| Crystal | Space group | Case | Functional | Remark | Result |
|---|---|---|---|---|---|
| InGaAs₂ | Fd3̄m | - | HSE | doubtful: it includes the strain energy of another functional's geometry | formation energy from the elements 0.0 eV/atom |
| MoSnSe₄ | Imm2 | - | r2SCAN+rVV10 | - | formation energy from the elements -0.3 eV/atom |
| TaMnAl₂ | P4/mmm | - | PBEsol+SOC | - | magnetic moment 0.5 Bohr magnetons per atom |
| PtRhNiAl₃ | Pmmm | - | PET-OMAD-S (machine-learned potential) | - | volume per atom 13 Å³ per atom |
| MgNi4Ga3 | R-3m | - | r2SCAN-L | - | DOS near E_F (about ±0.2 eV) 0.441 states/eV per atom |
| Ir₂NbGe₂ | I4/mmm | same cell size and shape as Co₂NbGe₂ | GGA-PBEsol | - | DOS near E_F (about ±0.2 eV) 0.444 states/eV per atom |
| W2V2S5Te3 | Pm | - | r2SCAN+D3(BJ) | - | volume per atom 21 Å³ per atom |
| Fe₂PdNi₆ | C2/m | - | SevenNet-0 (machine-learned potential) | - | lowest zone-center optical phonon frequency (negative if imaginary) 88.85 cm-1 |
| Mo₂Cr₂C₃ | C2/m | uniaxially strained by -1.5% along [010] | SevenNet-l3i5 (machine-learned potential) | - | elastic strain energy 1.168 meV per atom; uniaxial stress (tension positive) -2.317 GPa |
| ScCuO₃ | R3̄c | - | HSE | - | computed bandgap 0.0 eV |
| ZnCdTe₂ | P4̄m2 | - | LDA | - | hole conductivity effective mass (directional harmonic mean) 0.146 m0 |
| Ru₂RhNi₂Ga₅ | R3̄m | - | SevenNet-l3i5 (machine-learned potential) | - | bulk modulus B_0 174 GPa |